First-principles data

When the reaction Si-N + HBr → Si-Br + H-N of one molecule with one Si-N bond in a-SiCN:H with 39 at.% H (modeled as Si36N22C28H54) (at the bond with the lowest transition state found) is calculated with r²SCAN+rVV10 (remark: barely checked against measurements; the glass is a bond-switching model; probably about 0.2 eV too low, to judge by coupled cluster on molecules), the E_TS − E(lowest state of the molecule beside the bond) is 0.31 eV.
When the reaction Si-O + H2O → Si-OH + H-O of one molecule with one Si-O bond in densified glassy SiO2 (at the bond with the lowest transition state found) is calculated with r²SCAN on r²SCAN+rVV10 geometries (remark: barely checked against measurements; the glass is a bond-switching model; probably about 0.2 eV too low, to judge by coupled cluster on molecules), the E_TS − E(lowest state of the molecule beside the bond) is 0.51 eV.
We ran r²SCAN+rVV10 on the etch step (*Ge)2(*GeH)Si(OH) + H2O(g) → (*Ge)(*GeH)Si(OH)2 + *GeH (H2O breaking the Si-Ge back bond) on Si0.5Ge0.5(100)-(2×1), with one H on each dimer atom (at the Si that starts bonded to O at 1.66, Ge at 2.39, Ge at 2.39 and Ge at 2.46 Å, whose 2.39 Å bond breaks, 1.22 nm² cell) (remark: this method missed its lab check on barriers; one random arrangement of the alloy) and found that its activation energy E_a with respect to the adsorbed reactant state is 1.42 eV, its ΔE_TS vs. isolated reactants is 0.89 eV and its activation energy of the reverse reaction is 1.27 eV.
When the reaction Cu(acac)2 → Cu(acac)* + acac* (dissociative adsorption) on uncovered Ir(111) surface (1.02 nm² cell) is calculated with r²SCAN+rVV10 (remark: this method missed its lab check on barriers; a higher saddle may lie on the way; a lower path may exist; crowded by its periodic images; the saddle covers only a later part of the step), the reaction barrier referenced to the starting point of the path is 0.09 eV, the energy of the transition state above the separated reactants is -2.59 eV, the reverse reaction barrier is 0.20 eV and the overall activation energy, largest rise from any state to a later one is 0.09 eV.
We ran RPBE//r²SCAN+rVV10 on the reaction SiCl2* → SiCl* + Cl* (decomposition of an adsorbed fragment; the group's Cl moves to a surface Si atom that is bonded to its site) bridging neighbouring atoms of two dimers in one row (Si and Si) on otherwise bare Si(001)-(2×1) (2.36 nm² cell) (remark: r2SCAN+rVV10 missed its lab check on barriers; a state with two lone dangling bonds may have a lower, spin-polarized form; the saddle covers only part of the step) and found that its activation energy E_a is 0.29 eV and its reverse reaction barrier is 0.61 eV.
When the reaction Si-O + H2O → Si-OH + H-O of one molecule with one Si-O bond in vitreous CaMgSi2O6 (at the bond with the lowest transition state found) is calculated with PBE0-D3(BJ) on r²SCAN+rVV10 geometries (remark: barely checked against measurements; a learned potential made the glass; probably about 0.2 eV too low, to judge by coupled cluster on molecules; the search is unsure in glasses with a metal; includes the molecule's move from another atom, where it may react more easily), the E_TS − E(lowest state of the molecule beside the bond) is 0.43 eV.
When the etch step *Mo + *O → MoO(g) (the Mo is an adatom, and takes O from the terrace) on O-covered Mo(110) (0.9 O atoms per nm² on the terrace) (1.12 nm² cell) is calculated with rev-vdW-DF2//r²SCAN+rVV10 (remark: not checked against measurements; a higher saddle may lie on the way), the energy barrier is 0.89 eV and the reverse barrier from the adsorbed products is 0.46 eV.
When the ligand transfer F* + Si(CH3)3(NMe2) → NMe2* + SiF(CH3)3, which hands NMe2 to a top Zn atom (originally bonded to 4 F and 1 O) on fluorinated wurtzite ZnO (10-10) surface with an F coverage of 11.9 nm⁻² (1.34 nm² cell) is calculated with HSE06-D3(BJ)//r²SCAN+rVV10 (remark: r2SCAN+rVV10 missed its lab check on barriers; a higher saddle may lie on the way; a spin crossing wasn't calculated; the barrier may be largely the molecule's release from another site; the path was followed in a higher electronic state; the surface is metastable, as it has a lower form), the energy barrier from the adsorbed state is 1.56 eV and the ΔE_TS (relative to the separated reactants) is 0.02 eV.
When the ligand transfer O* + SiF4 → O-SiF3* + F*, which hands F to a top Ga atom (originally bonded to 3 O) on bare beta-Ga2O3(010) (1.37 nm² cell) is calculated with HSE06-D3(BJ)//r²SCAN+rVV10 (remark: not checked against measurements; a higher saddle may lie on the way; the saddle covers only a later part of the step; the surface is metastable, as it has a lower form), the energy barrier from the adsorbed state is 0.16 eV and the ΔE_TS (relative to the separated reactants) is -1.84 eV.
When the reaction Ga(C2H5)3(g) + H* → Ga(C2H5)2* + C2H6(g) (exchange with a surface group; the molecule's C atom bonds to the surface group's H atom, and the rest of the molecule stays on the surface) at a surface P atom on InP(001)-2×2:H (one H on each dimer, 1.39 nm² cell) is calculated with r²SCAN+rVV10 (remark: not checked against measurements), the energy barrier measured from the adsorbed state is 0.92 eV, the energy of the transition state above the separated reactants is -0.35 eV and the reverse barrier from the adsorbed products is 1.14 eV.
When the reaction MoOF4 → MoOF3* + F* on a-MoO3 surface (4.1 OH nm⁻²) representing the native oxide of molybdenum (1.46 nm² cell) is calculated with optB88-vdW//r²SCAN+rVV10 (remark: r2SCAN+rVV10 missed its lab check on barriers; from a constrained structure, not a true saddle; one patch of a glass that a learned potential made), the reaction barrier from the adsorbed state is 1.13 eV and the saddle-point energy relative to the isolated reactants is 0.12 eV.
We ran rev-vdW-DF2//r²SCAN+rVV10 on the reaction Ga(CH3)3(g) → Ga(CH3)2* + CH3* (dissociative adsorption; Ga(CH3)2 goes to the N atom and CH3 to the Ga atom) at two top atoms that surface each other across a trough (bare Ga and bare N) on clean GaN(10-10) (1.32 nm² cell) (remark: r2SCAN+rVV10 missed its lab check on barriers) and found that its energy barrier measured from the adsorbed state is 0.02 eV, its energy of the transition state above the separated reactants is -1.33 eV and its reverse reaction barrier is 0.39 eV.
When the ligand transfer F* + BCl3 → Cl* + BFCl2, which hands Cl to a top Ga atom (originally bonded to 5 F) on fivefold site on the (01-12) surface of GaF3 (2.01 nm² cell) is calculated with HSE06-D3(BJ)//r²SCAN+rVV10 (remark: r2SCAN+rVV10 missed its lab check on barriers; a lower path may exist; the saddle may be that of another motion), the energy barrier from the adsorbed state is 0.19 eV, the ΔE_TS (relative to the separated reactants) is -0.84 eV and the reverse barrier from the adsorbed products is 0.03 eV.
When the reaction OH* + H2 → H* + H2O on disordered RuO2 adlayer on Ru(0001) with surface OH coverage of 3.8 per nm² (model of native RuOx on Ru) (1.57 nm² cell) is calculated with optB88-vdW//r²SCAN+rVV10 (remark: r2SCAN+rVV10 missed its lab check on barriers; its electronic state is in doubt; one patch of a glass that a learned potential made), the reaction barrier from the adsorbed state is 0.61 eV and the saddle-point energy relative to the isolated reactants is 0.46 eV.
We ran RPBE//r²SCAN+rVV10 on the ligand transfer F* + SiCl2(CH3)2 → Cl* + SiFCl(CH3)2, which hands Cl to a top La atom (originally bonded to 9 F) on LaF3(0001) facet (1.33 nm² cell) (remark: r2SCAN+rVV10 missed its lab check on barriers; other bonds change too) and found that its energy barrier from the adsorbed state is 0.89 eV, its ΔE_TS (relative to the separated reactants) is 1.16 eV, its reverse barrier from the adsorbed products is 1.30 eV and its E_a,overall (largest rise from any state to a later one, incl. desorption) is 1.16 eV.
We ran HSE06-D3(BJ)//r²SCAN+rVV10 on the reaction CH3* + H* → CH2* + H2(g) (elimination from an adsorbed fragment; the group's H leaves with the other site's H, and its C atom bonds to that site) at an atom of a step's edge and a top atom bonded to it (Si-CH3 and C-H) on otherwise H-covered 4H-SiC(000-1) with bilayer steps (2.62 nm² cell) (remark: not checked against measurements) and found that its activation energy E_a is 4.67 eV and its reverse barrier from the adsorbed products is 1.41 eV.
When the reaction F* + BuSH → SBu* + HF (BuSH = butanethiol) on (111)-oriented TiN terminated by a full monolayer of fluorine instead of the next plane of nitrogen (0.93 nm² cell) is calculated with optB88-vdW//r²SCAN+rVV10 (remark: r2SCAN+rVV10 missed its lab check on barriers), the reaction barrier from the adsorbed state is 1.72 eV and the saddle-point energy relative to the isolated reactants is 1.15 eV.
When the reaction Si2Cl6 → Si2Cl5* + Cl* on bare Cu(111) slab (0.88 nm² cell) is calculated with RPBE//r²SCAN+rVV10 (remark: r2SCAN+rVV10 missed its lab check on barriers; a lower, reacted state exists), the reaction barrier from the adsorbed state is 1.36 eV.
We ran HSE06-D3(BJ)//r²SCAN+rVV10 on the reaction O-H* + MoCl5 → O-MoCl4* + HCl at a full inhibitor layer of acetylacetone (enol) (bound by Hacac + OH* → C5H7O2* + H2O; 3.6 per nm²) on amorphous Al2O3 with 7.2×10¹⁴ OH/cm² (1.11 nm² cell) (remark: not checked against measurements; a surface atom is drawn up, over an unknown barrier; an unconfirmed saddle; one patch of a glass that a learned potential made; the adsorbed precursor is ionized, so this holds only at about one per cell; the slab has a lower form) and found that its reaction barrier from the adsorbed state is 2.04 eV.
When the reaction Si-O + H2O → Si-OH + H-O of one molecule with one Si-O bond in amorphous Na2Si2O5 (at one 1.56 Å bond picked as typical, with the attacked Si bonded to 4 O, and the leaving O to 1 Si and 3 Na at angles of 112°, 113° and 144° to the bond) is calculated with r²SCAN+rVV10 (remark: barely checked against measurements; a learned potential made the glass; other bonds change too; probably about 0.2 eV too low, to judge by coupled cluster on molecules; the search is unsure in glasses with a metal; includes the molecule's move from another atom, where it may react more easily; the attacked bond doesn't fully break), the E_TS − E(lowest state of the molecule beside the bond) is 1.52 eV.
We ran rev-vdW-DF2//r²SCAN+rVV10 on the reaction N-Hf(C5H5)(NMe2)2* + N2H4 → N-Hf(C5H5)(NMe2)(NHNH2)* + HNMe2 (co-reactant's ligand exchange; following N-H* + HfCp(NMe2)3 → N-Hf(C5H5)(NMe2)2* + HNMe2; the grafted Hf is bonded to one NH of the surface) on β-Si3N4(0001) with 6.0 NH2 and 6.0 NH per nm² (1.50 nm² cell) (remark: r2SCAN+rVV10 missed its lab check on barriers) and found that its energy barrier measured from the adsorbed state is 0.91 eV, its energy of the transition state above the separated reactants is 0.46 eV, its reverse barrier from the adsorbed products is 0.43 eV and its E_a,overall incl. desorption (largest energy increase from any state to a later one) is 0.91 eV.
When the reaction MoO2Cl2 → MoOCl2* + O* on Ru(0001) surface covered by a quarter monolayer of oxygen on hcp sites in a (2×2) pattern (1.01 nm² cell) is calculated with optB88-vdW//r²SCAN+rVV10 (remark: r2SCAN+rVV10 missed its lab check on barriers; a higher saddle may lie on the way), the reaction barrier from the adsorbed state is 0.62 eV and the saddle-point energy relative to the isolated reactants is -1.39 eV.
We ran r²SCAN+rVV10 on the reaction Ti-O + H2 → Ti-H + H-O of one molecule with one Ti-O bond in vitreous TiO2 (at the bond with the lowest transition state found) (remark: barely checked against measurements; a learned potential made the glass; probably about 0.2 eV too low, to judge by coupled cluster on molecules; the search is unsure in glasses with a metal; reducing the cations instead may be far more favourable; the attacked bond doesn't fully break; includes the molecule's move from another atom, where it may react more easily) and found that its E_TS − E(lowest state of the molecule beside the bond) is 0.44 eV.
When the reaction C3H9Si* + H2 → C3H10Si + H* at a full inhibitor layer of (dimethylamino)trimethylsilane (bound by SiMe3(NMe2) + H* → SiC3H9* + C2H7N; 3.0 per nm²) on hydroxylated monoclinic ZrO2(-111) facet bearing 4.5 bridging OH groups per square nanometer (1.33 nm² cell) is calculated with r²SCAN+rVV10 (remark: this method missed its lab check on layers' densities and losses), the reaction barrier from the adsorbed state is 2.08 eV, the saddle-point energy relative to the isolated reactants is 2.05 eV, the energy change of reaction from isolated reactants to adsorbed products is 0.92 eV, the overall energy change of reaction from isolated reactants to isolated products is 1.57 eV and the desorption energy E_des of the gas-phase product is 0.65 eV.
When the reaction Be (adatom) + In (top layer) → Be (top layer) + In (adatom) (an adatom's exchange into the top layer) on clean (110) surface of InP (1.47 nm² cell) is calculated with ωB97M-V//r²SCAN+rVV10 (remark: not checked against measurements), the activation energy E_a is 0.59 eV and the reverse reaction barrier is 1.80 eV.
We ran r²SCAN+rVV10 on the reaction O-H* + butanal → O-(butanal·H)* on amorphous HfO2 with 6.7 OH per nm² (1.19 nm² cell) (remark: this method missed its lab check on barriers; one patch of a glass that a learned potential made; other bonds change too) and found that its reaction barrier from the adsorbed state is 0.64 eV and its saddle-point energy relative to the isolated reactants is -0.58 eV.
When the reaction Mo(C6H6)2 → Mo(C6H6)* + C6H6 on Cu2O(100) with 5.6 bridging OH/nm² (model of native copper oxide) (1.43 nm² cell) is calculated with rev-vdW-DF2//r²SCAN+rVV10 (remark: r2SCAN+rVV10 missed its lab check on barriers; a higher saddle may lie on the way; a lower path may exist; an unconfirmed saddle; its electronic state is in doubt), the reaction barrier from the adsorbed state is 1.61 eV.
When the reaction pyrrole → NC4H4* + H* (by N-H scission) on bare W(110) slab (1.13 nm² cell) is calculated with rev-vdW-DF2//r²SCAN+rVV10 (remark: r2SCAN+rVV10 missed its lab check on barriers), the reaction barrier from the adsorbed state is 1.03 eV and the saddle-point energy relative to the isolated reactants is -1.34 eV.
We ran rev-vdW-DF2//r²SCAN+rVV10 on the etch step (*Ge)3GeH + H2O(g) → (*Ge)3Ge(OH) + H2(g) (H2O replacing H) on (111) surface of germanium with every outermost atom terminated by a single hydrogen atom (1.25 nm² cell) (remark: r2SCAN+rVV10 missed its lab check on barriers) and found that its activation energy E_a with respect to the adsorbed reactant state is 1.61 eV, its ΔE_TS vs. isolated reactants is 1.48 eV, its reverse barrier from the adsorbed products is 1.60 eV and its effective activation energy E_a,eff (largest rise from any state to any subsequent state, desorption included) is 1.61 eV.
When the reaction Si-H + HF → Si-F + H2 of one molecule with one Si-H bond in a-Si:H with C_H = 10 at.% (simulation cell: H12Si108) (at one 1.5 Å bond picked as typical, with the attacked Si bonded to H at 1.50, Si at 2.35, Si at 2.36 and Si at 2.36 Å, and the leaving H to 1 Si) is calculated with PBE0-D3(BJ) on r²SCAN+rVV10 geometries (remark: barely checked against measurements; a learned potential made the glass; probably about 0.2 eV too low, to judge by coupled cluster on molecules), the E_TS − E(lowest state of the molecule beside the bond) is 1.66 eV.
We ran r²SCAN+rVV10 on the reaction Mo(CO)6 → Mo(CO)5* + CO on amorphous InGaZnO4 with 6.9×10¹⁴ OH/cm² (1.16 nm² cell) (remark: this method missed its lab check on barriers; one patch of a glass that a learned potential made; the slab has a lower form) and found that its reaction barrier from the adsorbed state is 1.05 eV and its saddle-point energy relative to the isolated reactants is 0.30 eV.